Calculated properties

Task: estimate the r2SCAN+rVV10 result for VNbS4 (space group Pm, no. 6).
Answer: average volume per atom 18.8 Å³ per atom